According to r²SCAN+rVV10, CsRbGeS$_3$ [C2/m] has a shear modulus of 9.2 GPa, a tensile modulus of 23.8 GPa, a Poisson's ratio σ of 0.30, a density of 3.40 g/cc, a bulk modulus B of 19.1 GPa and a universal elastic anisotropy (A$_U$) of 2.2. At the HSE06 level, SrNiZr$_2$N$_4$ [Cmcm] shows a theoretical energy gap of 0.0 eV. According to r2SCAN, Ta$_4$BTe$_5$ [C2/m] has a shear modulus of 43.5 GPa, a tensile modulus of 103 GPa, a Poisson's ratio σ of 0.19, a density of 9.86 g/cc, a bulk modulus B of 50.9 GPa and a universal elastic anisotropy (A$_U$) of 0.50. According to HSE06, W4O4(PO4)5 [Cc] has a theoretical direct band gap of 1.29 eV. At the r2SCAN level, TiCr2Pt9 [P4/mmm] shows a theoretical band gap including spin-orbit coupling of 0.00 eV. According to r²SCAN+rVV10, Sb$_2$OF$_8$ [C2/m] has an energy above the convex hull of 77 meV/atom, an E$_{coh}$ per atom of 3.66 eV per atom, a density of 3.94 g/cc and a ΔE$_f$ with SOC of -2.235 eV per atom. At the r²SCAN+U level, Rb$_3$NiO$_3$ [C2/m] shows a VB1–VB2 splitting in the spin channel of the VBM of 0.13 eV. At the r²SCAN+U level, RbAg$_4$Cu$_3$F$_{12}$ [Im$\bar{3}$] shows a position of the highest-frequency peak in the copper NQR spectrum of 33.9 MHz, a F-site V$_{zz}$ of -8.45 ×10²¹ V/m² and a quadrupole asymmetry parameter for fluorine of 0.65. At the r²SCAN+rVV10 level, GdBiBr6 [C2] shows a Bi quadrupolar coupling constant C$_Q$ (absolute value) of 1.83 MHz and a position of the highest-frequency peak in the bismuth NQR spectrum of 0.287 MHz. At the r2SCAN level, Dy$_5$Tl$_3$ [P6$_3$/mcm] shows an ε$_1$ at 633 nm of 1.3 and a dielectric loss factor ε″ at 633 nm wavelength of 19. According to r2SCAN, Heusler Ru$_2$TaAl [Fm$\bar{3}$m] has an average volume per atom of 15 Å³/atom. At the r2SCAN level, Zr4CuAl [I422] shows a 400–700 nm absorption cross section per volume of a sphere in water in the small-particle limit of 15 μm²/μm³ and a 700–1350 nm absorption cross section per volume of a sphere in water in the small-particle limit of 3.8 μm²/μm³. According to r²SCAN+rVV10, SrN$_2$I$_2$ [C2/m] has a shortest N–N bond length of 1.09 Å and a d$_{NN}$(Sr–I) of 3.28 Å. According to r²SCAN + spin-orbit coupling, Zn2MoO4(SeO3) [P21] has a magnitude of the valence-band spin splitting of 3 meV, a CB spin splitting of 3 meV and a spin-splitting parameter α of the conduction band of 0.09 eV Å. According to r²SCAN+U, Na$_4$CoTeO$_6$ [P2/c] has a C$_{11}$ of 152 GPa, a C$_{12}$ of 28.8 GPa, a C$_{13}$ of 37.4 GPa, a C$_{22}$ of 166 GPa, a C$_{23}$ of 51.5 GPa and a C$_{33}$ of 176 GPa. At the HSE06 level, FeZr2S4 [Cm] shows a theoretical energy gap of 0.7 eV. According to r2SCAN, Ba2EuReO6 [Fm-3m] has a position of the highest-frequency peak in the oxygen NQR spectrum of 0.221 MHz. According to r2SCAN, Na4US5 [I4/m] has a d$_{NN}$(U–S) of 2.51 Å and a d$_{NN}$(Na–S) of 2.78 Å. According to HSE06, Rb$_2$Ba$_3$Cu$_2$Sb$_2$S$_{10}$ [C2/m] has a theoretical direct band gap of 2.37 eV, a theoretical band gap including spin-orbit coupling of 2.31 eV and a theoretical minimum vertical band gap in the presence of SOC of 2.36 eV. At the r2SCAN level, AgCuCdSiS$_4$ [I$\bar{4}$] shows a bulk modulus K of 73 GPa. According to r²SCAN+U, Cu2FeO4 [Pm] has a magnetic moment per atom of 0.0 μB per atom. At the r2SCAN level, the 193Ir Mössbauer spectrum of HfZr2NiIr2Al3 [Amm2] shows an isomer shift (IS) at the Ir site relative to Ir metal of 1.92 mm/s. According to r²SCAN + spin-orbit coupling, ordered Sn$_{0.25}$Ge$_{0.75}$Te [Pmn2$_1$] has a magnitude of the valence-band spin splitting of 15 meV and a CB spin splitting of 8 meV. According to r2SCAN, LN-type ZnTiO$_3$ has an E(VB) − E(VB−1) of 0.00 eV. According to r2SCAN, BaPd$_3$Au$_2$ [P6/mmm] has an average Bader volume of Ba of 24.2 Å3, an average Bader volume of Pd of 19.3 Å3 and an average Bader volume of Au of 20.5 Å3. At the r2SCAN level, ScCu$_2$AgGa$_2$ [P$\bar{3}$m1] shows a ħω_p (intraband, unscreened) of 5.50 eV, a lowest unscreened intraband plasma energy over electric-field directions of 5.30 eV, an energy of the lowest plasmon mode of 13.59 eV, a localised surface plasmon Q factor (−ε$_1$/ε$_2$) for 633 nm light of 0.85, a solar absorptivity of the opaque material of 33 % and a visible light transmittance of a 10 nm film of 39 %. According to r2SCAN, Ag2RuF6 [P4/mnc] has an electron DOS effective mass of 18 mₑ, a conduction-band effective DOS at 300 K of 1.9e+21 per cm³, an energy offset of the next same-spin conduction band of 0.00 eV, a hole mass of 25 mₑ, a valence-band density-of-states effective mass of 15 mₑ and an effective density of states in the valence band at 300 K of 1.4e+21 per cm³. At the HSE06 level, Ba(IO3)2·H2O [C2/c] shows a theoretical energy gap of 5.2 eV. At the r2SCAN level, BaIn$_2$O$_4$ [Pnma] shows an average Bader volume of Ba of 21.0 Å3, an average Bader volume of In of 12.1 Å3 and an average Bader volume of O of 13.5 Å3. According to r2SCAN, ScPtGaAl [Cmc2$_1$] has a Fermi-level density of states of 0.34 per eV per atom. At the r2SCAN level, YbTaRu2 [P4/mmm] shows a m(Yb) of 0.52 Bohr magnetons. According to r2SCAN, Ni$_2$VSn [C2/m] has a ΔE$_f$ of -0.1 eV per atom.